Calculated properties

When Br on the O site (Br_O) in molybdite (MoO3) (on the 4c site with 1 Mo neighbours at a mean 1.67 Å) is calculated with r2SCAN+rVV10 with HSE06 band edges + a polaron self-interaction correction (remark: a lower state may be missing; such peaks were too low in GaN; this method missed its lab check on levels), the emission peak if radiative (hole capture at charge 0) is 1.64 eV.
When aqueous-phase rupture of the Si–O linkage by the HF/H3O⁺ pair in tin silicate modeled as the cluster SiF3-OSn(OH)3 (3 further explicit waters, etchant at 1 mol/L, its parts already together, associative path) is calculated with ωB97M-V/SMD//B3LYP-D4 (remark: this method missed its lab check; the change with temperature is unreliable; the metal has fewer neighbors than in many solids, so may react far more easily than its film; the metal may hold too few waters; forms with a further bridge, which can be much lower, were left out), the Gibbs energy barrier at 80 °C (largest rise from the reactants or any minimum reached first) is 30.6 kJ/mol and the log10 of the Eyring rate per bond in s⁻¹ (80 °C, 1 mol/L of preassociated etchant) is 8.3.
When the band of the rock of CH3 bonded to C (mixed with the wag of CH2 bonded to C and three Mo; C-C stretch of CH3 bonded to C; the higher in wavenumber of 2 such; one mode per cell) at the reacting site before the step Et* → CH2=CH2* + H* (earlier: Et is adsorbed alone) on bare (110)-oriented Mo (1.1 nm² cell) is calculated with rev-vdW-DF2 (remark: not checked against measurements), the infrared intensity (per cell, field normal to the surface) is 0.0 km/mol.
When perovskite-phase SrTiO3 with Ca occupying 6 of the Sr sites and Hf occupying 6 of the Ti sites in 8 formula units (one quasi-random cell, stress-free, space group P1) is calculated with DFT-PBEsol (remark: not checked against measurements), the lowest zone-center optical phonon (40-atom cell, no LO-TO splitting) is 68 cm-1 and the highest zone-center optical phonon (40-atom cell, no LO-TO splitting) is 809 cm-1.
When CuAl2 [I4/mcm] (C16 structure, in shear on (110) along [001], other stresses relaxed) is calculated with DFT (r2SCAN) (remark: the structure may change to another form before the highest stress; past the first instability in r2SCAN), the strain energy (at 25.4% shear strain) is 90.7 meV/atom, the strain energy (at 26.2% shear strain) is 96.6 meV/atom, the strain energy (at 28% shear strain) is 108.6 meV/atom, the strain energy (at 31.5% shear strain) is 134.0 meV/atom, the strain energy (at 35% shear strain) is 160.1 meV/atom and the strain energy (at 36.8% shear strain) is 172.8 meV/atom.
We ran rev-vdW-DF2 on SiH3CH3(ads) → SiH2CH3(ads) + H(ads) over O-precovered (13.4 per nm²) Ru/Si-terminated RuSi(110) of the CsCl type (0.97 nm² cell) (remark: this method missed its lab check on clean surfaces' barriers; the layer has a lower arrangement that the search missed; the surface itself rearranges; counts from the reactant's rearranged layer; the top may be too high, as its layer is in a higher form than the reactant's; may include a further rebuilding of the surface; the barrier may be too low, as DFT didn't follow the whole path; it binds differently on the clean surface) and found that its energy of the transition state less that on the clean surface, both relative to the gas is 2.41 eV.
We ran rev-vdW-DF2 on r2SCAN+rVV10 geometries on the reaction Al-O + HCl → Al-Cl + H-O of one molecule with one Al-O bond in vitreous HfAl2O5 (at one 1.99 Å bond picked for a low transition state, with the attacked Al bonded to 5 O, and the leaving O to 2 Al and 1 Hf at angles of 86° and 130° to the bond) (remark: the same calculation in r2SCAN+rVV10 missed its lab check on reaction energies; a learned potential made the glass; other bonds change too; the search is unsure in glasses with a metal; the molecule falls apart with no barrier) and found that its reaction energy (from the free gas and the empty glass, negative if favourable) is -0.04 eV.
When the removal of one surface atom as SiF3(g) on pristine 4H-SiC(11-20) slab after HF adsorption at 11.2 per nm² (1.07 nm² cell) is calculated with RPBE//r2SCAN+rVV10 (remark: not checked against measurements; a rebuilt layer, which a real surface needn't reach; an upper bound), the removal energy (at the easiest site found, with any ligands taken from the surface) is 3.57 eV.
When a Ga atom (with a share of the trapped electrons; neighbours O at 1.94, 1.98, 2.07 and 2.25 Å; nearest metal Zn at 2.53 Å; 1.91 Å from the defect) at an O vacancy holding one H (charge -1; as H on metal; the missing O was bonded to 1 In, 1 Ga and 2 Zn; nearest metals Zn at 1.3 Å, Ga at 1.9 Å, Zn at 1.9 Å, In at 2.6 Å and Ga at 3.2 Å) in InGaZnO4 (amorphous, quench rate = 3 K/ps) is calculated with HSE06 ΔSCF on r2SCAN geometries (remark: not checked against measurements; a learned potential made the glass; it may ionize in a larger cell; metals trap two of the electrons, and in HSE06 such forms are almost never as stable as charge +1; without the cell's charged background, about 0.2 eV higher per unit of positive charge), the core-level Ga 2p binding-energy shift (relative to its element's mean in the defect-free film) is -0.61 eV.
We ran LAK with a full core hole on r2SCAN geometries on an O atom (neighbours Ga at 1.86 Å (which has 4 O), Ga at 1.96 Å (5 O), In at 2.24 Å (6 O), Ga at 2.33 Å (5 O)) in amorphous In-Ga-Zn oxide (In:Ga:Zn = 2:1:3) (defect-free, quenched sample 1, 1 eV broadening, energy scale calibrated to ZnO's measured peak) (remark: such values missed their lab check; a learned potential made the glass) and found that its onset of the O K-edge absorption (where the cross-section reaches 0.25 Mb) is 532.50 eV, its centroid of the O K-edge absorption (over 528 to 548 eV) is 538.43 eV, its peak energy of the O K-edge absorption (1st of 2 peaks) is 534.4 eV and its peak energy of the O K-edge absorption (2nd of 2 peaks) is 540.5 eV.
When Mg on Ga's site next to Zn on Ga's site in β-Ga2O3 [C2/m] (charge -1, spin 1/2, on the Ga site with 4 O at a mean 1.84 Å and the Ga site with 6 O at a mean 2.00 Å, about C1 symmetry, nucleus: O with 1 Ga at 1.88 Å, 1 Zn at 1.99 Å and 1 Mg at 2.07 Å, with the most spin) is calculated with PBEsol on HSE06 geometries, the isotropic ¹⁷O hyperfine coupling a is -27.8 MHz, the axial ¹⁷O hyperfine coupling b (A∥ = a + 2b) is -84.5 MHz, the quadrupole coupling eQVzz/h of ¹⁷O is -6.46 MHz and the net spin on the atom (in its Voronoi cell) is 0.557 electrons.
We ran DFT-PBEsol on cobalt substituting for aluminum at the coincidence interface between Al-terminated θ-CuAl2(001) and O-terminated α-quartz SiO2(0001) (one solute atom per 1.08 nm², matched at 3:5 surface cells, rotated by 15°, SiO2 strained by 3.5% and -0.4%) (remark: the same calculation in r2SCAN missed its lab check; an idealized interface, with no sites tried inside the SiO2; the partner has distorted; the fracture surfaces are metastable; may depend strongly on the coverage; the conductor would break within itself first; the bare oxygen-rich face may have a lower form) and found that its Rice-Wang change in the work of separation per solute atom (negative if embrittling) (solute on the CuAl2 fracture surface) is 0.56 eV.